Calculated properties

S$_4$Se$_2$W$_3$, 2D form, uniaxial strain of -3% parallel to the shortest primitive vector by PET-OMAD-S (machine-learned potential) -> elastic strain energy 10.72 meV/atom, in-plane uniaxial stress (+ tensile, − compressive) -4.100 N/m
Sb$_2$Se$_3$ (Pnma, orthorhombic), -0.75% equibiaxial strain in (100) by PET-OMat-S+D3(BJ) (machine-learned potential) -> elastic strain energy 0.670 meV/atom, mean biaxial stress (tension positive) -0.566 GPa